First-principles data

Compound, Space group, System, Functional, Remark, Result
CaGe2P2, No. 166, -, r²SCAN+rVV10, -, average volume per atom 20 Å^3/atom
MgGa2SnAs4, No. 121, "H_i, Δμ at the growth limit of lowest defect ΔH_f", r²SCAN+rVV10 with HSE06 band edges, -, formation energy ΔE_f with the Fermi level at the center of the bandgap 1.67 eV
RbYS2, No. 166, "Cr_Y, Δμ at the growth limit of lowest defect ΔH_f", r²SCAN+rVV10 with HSE06 band edges, further charges may be stable, formation energy ΔE_f with the Fermi level at the center of the bandgap 0.77 eV
Cs2GeCl6, No. 225, Al_Ge, r²SCAN+rVV10 with HSE06 band edges, -, "ZPL of the conduction-band-to-defect transition (initial charge state 0) 1.44 eV; reorganization energy for electron capture by the q = 0 defect 1.21 eV; mean phonon energy ħω for electron capture at q = 0 31 meV; Huang–Rhys factor S (lower bound, electron capture, q = 0) 39.2; classical activation energy for non-radiative electron capture by a centre of charge 0 0.01 eV"
CoCrCl6, No. 5, -, DFT-HSE06, -, computed monolayer band gap 3.49 eV
Ca1.524Sr1.476SnO, No. 221, configurationally random alloy, r²SCAN+rVV10, -, mixing enthalpy 20.2 meV atom⁻¹; ΔH_mix/[x(1 − x)] 0.135 eV per shared site; ρ_calc 4.41 g/cm³; departure of the cell volume from Vegard's law (positive if larger) 0.5 %
tetragonal perovskite SrZrO3, -, -, DFT-r2SCAN, -, shortest Zr–O bond length 2.09 angstrom; shortest Sr–O bond length 2.61 angstrom
SmScHgTl, No. 216, "neutral Va_Sc, Sc-rich growth conditions", DFT-r2SCAN, -, formation energy 1.1 eV
Ti2Ru3As2(10-11), No. 160, "terminated by a half-occupied layer of As over Ti, from the bulk band edges", DFT-HSE06, -, valence band maximum below the vacuum level 3.8 eV
YbNi2B2C, I4/mmm, "(101) surface, ending in half a plane of Yb over Ni", DFT-r2SCAN, -, electron work function 2.6 eV
Na2Mn(NH2)4(10-1), No. 14, "terminated by H over H and Mn, from the bulk band edges", DFT-HSE06, -, electron affinity (EA) 1.1 eV
SrTeSe3, No. 62, "Va_Se, direct coordinates 0.47 0.25 0.12, Wyckoff symbol 4c", r²SCAN+rVV10 with HSE06 band edges, further charges may be stable, (2+/0) transition level above the valence band 0.16 eV; (2+/0) transition level below the conduction band 0.18 eV
Sb2S3, No. 2, "Sn_Sb, site multiplicity 2, Wyckoff letter i, coordinates 0.39, 0.37, 0.83", DD-RSH-CAM, -, (+/0) donor level above the valence band 1.11 eV; (+/0) donor level below the conduction band 1.62 eV; (0/-) acceptor level above the valence band 1.16 eV; (0/-) acceptor level below the conduction band 1.57 eV
Eu4As2O(101), No. 139, terminated by a half-occupied layer of EuO over Eu, r²SCAN+rVV10, -, local magnetic moment of the topmost Eu atoms 6.69 μ_B
RbCuPdF5(101), No. 74, "terminated by 2 F over Rb and, on the other side, terminated by 2 F over F", DFT-r2SCAN, -, surface energy γ̄ (mean of top and bottom surfaces) 0.26 J/m2; half the trace of the mean surface stress tensor (tensile positive) 0.6 N/m
MgBeSe2, No. 122, "Be_Mg, Δμ at the growth limit of lowest defect ΔH_f", r²SCAN with HSE06 band edges, -, formation energy ΔE_f with the Fermi level at the center of the bandgap 0.30 eV